When a substitutional Se impurity at the O site (SeO) in ferroelectric LiTaO3 is calculated with r2SCAN with HSE06 band edges (remark: a further charge may be stable), the highest thermodynamically stable charge state is 4 e and the lower limit of the stable charge states is 0.00 e.

We ran r2SCAN with HSE06 band edges on a substitutional Ce impurity at the Al site (CeAl) in MgAl2O4 spinel (remark: not checked against measurements) and found that its highest thermodynamically stable charge state is 1 e.

When Ba on W's site in 2H-WSe2 [P63/mmc] is calculated with DD-RSH-CAM, the highest thermodynamically stable charge state is 0.00 e.

We ran HSE06 on the Ag interstitial (Ag_{i}) in alpha-Sb2Te3 (remark: a lower state may be missing; this method missed its lab check) and found that its highest thermodynamically stable charge state is 1 e and its lower limit of the stable charge states is 0.00 e.

When a substitutional Ce impurity at the Zr site (CeZr) in HfZrO4 [Cmmm] is calculated with r2SCAN with HSE06 band edges (remark: a further charge may be stable; not checked against measurements), the highest thermodynamically stable charge state is 0.00 e and the lower limit of the stable charge states is -1 e.

When a substitutional W impurity at the Sn site (WSn) in Zn2SnO4 [P4_122] is calculated with HSE06 (remark: a further charge may be stable), the highest thermodynamically stable charge state is 2 e and the lower limit of the stable charge states is 0.00 e.

When a substitutional Cr impurity at the Zr site (CrZr) in ZrSiO4 [I4_1/amd] is calculated with r2SCAN with HSE06 band edges (remark: a further charge may be stable; the carriers may be the host's own; a charge may not be stable; this method missed its lab check), the highest thermodynamically stable charge state is 2 e.

When a substitutional I impurity at the Te site (ITe) in BiSbTe3 [P2/m] (an ordered alloy, on the 2n site with 1 Sb + 2 Bi neighbours at a mean 3.04 Å) is calculated with DD-RSH-CAM (remark: a further charge may be stable; this method missed its lab check), the highest thermodynamically stable charge state is 1 e and the lower limit of the stable charge states is 0.00 e.

We ran DD-RSH-CAM on the Ru interstitial (Ru_{i}) in GaAl3P4 [P-43m] (an ordered alloy) (remark: a lower state may be missing; this method missed its lab check) and found that its highest thermodynamically stable charge state is 2 e.

When interstitial Fe in rhombohedral LaAlO3 [R-3c] is calculated with DD-RSH-CAM (remark: a lower state may be missing; this method missed its lab check), the highest thermodynamically stable charge state is 3 e and the lower limit of the stable charge states is 0.00 e.

We ran r2SCAN with HSE06 band edges on the B interstitial (B_{i}) in ceria (CeO2) (remark: a lower state may be missing; a further charge may be stable) and found that its highest thermodynamically stable charge state is 3 e and its lower limit of the stable charge states is 1 e.

When a substitutional Ag impurity at the Mg site (AgMg) in MgZn7Se8 [F-43m] (an ordered alloy) is calculated with DD-RSH-CAM (remark: a lower state may be missing; a further charge may be stable; this method missed its lab check), the highest thermodynamically stable charge state is 1 e and the lower limit of the stable charge states is -1 e.

When a substitutional Ir impurity at the In site (IrIn) in InAl7N8 [Cm] (an ordered alloy) is calculated with HSE06, the highest thermodynamically stable charge state is 2 e and the lower limit of the stable charge states is -2 e.

When Li on Ba's site in rhombohedral BaTiO3 [R3m] is calculated with DD-RSH-CAM (remark: a further charge may be stable; this method missed its lab check), the highest thermodynamically stable charge state is 3 e and the lower limit of the stable charge states is -1 e.

When a substitutional Ti impurity at the Ta site (TiTa) in B-Ta2O5 is calculated with DD-RSH-CAM (remark: a further charge may be stable; this method missed its lab check), the highest thermodynamically stable charge state is 1 e and the lower limit of the stable charge states is -2 e.

When As on Mg's site in MgZnSe2 [P-4m2] (an ordered alloy) is calculated with r2SCAN+rVV10 with HSE06 band edges, the highest thermodynamically stable charge state is 2 e and the lower limit of the stable charge states is -1 e.

We ran r2SCAN+rVV10 with HSE06 band edges on Ag on Mg's site in Mg3CdTe4 [P-43m] (an ordered alloy) (remark: this method missed its lab check) and found that its highest thermodynamically stable charge state is 1 e and its lower limit of the stable charge states is -1 e.

We ran r2SCAN with HSE06 band edges on a substitutional Si impurity at the S site (SiS) in Zn4SeS3 [P-43m] (an ordered alloy) (remark: a further charge may be stable) and found that its highest thermodynamically stable charge state is 4 e and its lower limit of the stable charge states is -2 e.

We ran r2SCAN with HSE06 band edges on the Co interstitial (Co_{i}) in Ga3AlP4 [P-43m] (an ordered alloy) (remark: a lower state may be missing) and found that its highest thermodynamically stable charge state is 1 e and its lower limit of the stable charge states is -1 e.

We ran HSE06 on Cr on Ga's site in Ga7AlAs8 [F-43m] (an ordered alloy, on the 4a site with 4 As neighbours at a mean 2.46 Å) (remark: this method missed its lab check) and found that its highest thermodynamically stable charge state is 1 e and its lower limit of the stable charge states is -1 e.

When a substitutional Fe impurity at the Be site (FeBe) in wurtzite BeO is calculated with r2SCAN with HSE06 band edges (remark: the carriers may be the host's own; a charge may not be stable; a further charge may be stable; this method missed its lab check), the highest thermodynamically stable charge state is 2 e.